Ag2VO(P2O7) (P21/c), (011) surface, ending in half a plane of O over half a plane of O and Ag2O
functional: r2SCAN+U
moment within spheres of topmost atoms (V): 0.74 μB

Ca2CrHfO6 (P21/c, No. 14), (1 0 -1) facet, outermost layer O, subsurface O and O
functional: r2SCAN+U
moment within spheres of topmost atoms (Cr): 1.50 μB

Eu2IrLiO6 (P21/c, No. 14), (0 1 0) facet, outermost layer O, subsurface O
functional: DFT-r2SCAN
moment within spheres of topmost atoms (Eu): 6.14 μB
moment within spheres of topmost atoms (Ir): 0.95 μB

GdRbS2 (R-3m, No. 166), (10-11) facet, outermost layer a half-occupied layer of Rb, subsurface S
functional: r2SCAN+rVV10
moment within spheres of topmost atoms (Gd): 6.96 μB

Ruddlesden–Popper bilayer strontium ruthenate (Ccce, No. 68), (0 1 0) facet, outermost layer O, subsurface Sr
functional: DFT-r2SCAN
moment within spheres of topmost atoms (Ru): 1.12 μB

BiFeO4 (I41md, No. 109), (1 0 0) facet, outermost layer O, subsurface BiFeO2
functional: DFT-r2SCAN
moment within spheres of topmost atoms (Fe): 2.81 μB

C14H20CuN4O12Zn (P-1, No. 2), (-1 1 1) facet, outermost layer H, subsurface H, O, H2O2, H and C2H
functional: r2SCAN+rVV10
moment within spheres of topmost atoms (Cu): 0.63 μB

CsEuS2 (R-3m, No. 166), (0001) facet, outermost layer a half-occupied layer of Cs, subsurface S
functional: r2SCAN+rVV10
moment within spheres of topmost atoms (Eu): 6.32 μB

Co2VGa (Fm-3m), (111) surface, ending in half a plane of Ga over Co
functional: DFT-r2SCAN
moment within spheres of topmost atoms (Co): 1.46 μB

Ge2MoO6 (C2/c), (100) surface, ending in half a plane of O over Ge, half a plane of O and O
functional: r2SCAN+U
moment within spheres of topmost atoms (Mo): 0.48 μB

AlB2Co2 (Cmmm, No. 65), (1 1 1) facet, outermost layer B, subsurface Co
functional: DFT-r2SCAN
moment within spheres of topmost atoms (Co): 0.46 μB

AlCr3S8V (R3m, No. 160), (11-20) facet, outermost layer a half-occupied layer of Cr2S4, subsurface AlCrVS4
functional: DFT-r2SCAN
moment within spheres of topmost atoms (Cr): 1.89 μB
moment within spheres of topmost atoms (V): 1.43 μB

Cl6LiRb2V (C2/m, No. 12), (3 1 -1) facet, outermost layer 2 Cl, subsurface Rb2LiVCl2
functional: r2SCAN+U
moment within spheres of topmost atoms (V): 1.73 μB

manganese gallium selenide (MnGa2Se4) (P-42m, No. 111), (1 1 0) facet, outermost layer a half-occupied layer of MnSe2, subsurface Se
functional: r2SCAN+rVV10
moment within spheres of topmost atoms (Mn): 4.22 μB

Fe3CoAl4 (P4/mmm), (104) surface, ending in Fe3CoAl4 over Fe3CoAl4
functional: DFT-r2SCAN
moment within spheres of topmost atoms (Fe): 2.62 μB
moment within spheres of topmost atoms (Co): 1.16 μB

tetragonal Heusler FeRh2Sn, (1 1 2) facet, outermost layer FeRh2Sn, subsurface FeRh2Sn
functional: DFT-r2SCAN
moment within spheres of topmost atoms (Rh): 0.47 μB
moment within spheres of topmost atoms (Fe): 3.45 μB

MnCu7 (Fm-3m), (110) surface, ending in half a plane of Cu over MnCu3
functional: DFT-r2SCAN
moment within spheres of topmost atoms (Mn): 4.16 μB

NpP4S12 (I41/a, No. 88), (1 0 0) facet, outermost layer PS, subsurface S
functional: DFT-r2SCAN
moment within spheres of topmost atoms (Np): 2.95 μB

AgCoPO4 (P-1), (100) surface, ending in O over O and AgP
functional: r2SCAN+U
moment within spheres of topmost atoms (Co): 2.57 μB

MnSe4Ta2 (C2/m, No. 12), (1 0 0) facet, outermost layer a half-occupied layer of Mn, subsurface Se
functional: DFT-r2SCAN
moment within spheres of topmost atoms (Mn): 4.10 μB

Gd2IrO6 (P212121), (120) surface, ending in half a plane of O over half a plane of O, O, IrO, O, Gd2IrO7 and Gd
functional: DFT-r2SCAN
moment within spheres of topmost atoms (Ir): 0.29 μB
moment within spheres of topmost atoms (Gd): 6.82 μB

vanadyl molybdate (VMoO5) (P4/n, No. 85), (2 0 1) facet, outermost layer O, subsurface O (out of VO2), VO (out of VO2) and O
functional: r2SCAN+rVV10
moment within spheres of topmost atoms (V): 0.61 μB

CdI2-type titanium dichloride (P-3m1, No. 164), (11-21) facet, outermost layer a half-occupied layer of Cl, subsurface a half-occupied layer of Ti, a half-occupied layer of Cl and Cl
functional: r2SCAN+U+rVV10
moment within spheres of topmost atoms (Ti): 1.50 μB

K2NiF4-type Ba2O4Ru (I4/mmm, No. 139), (0 0 1) facet, outermost layer O, subsurface Ba
functional: DFT-r2SCAN
moment within spheres of topmost atoms (Ru): 1.15 μB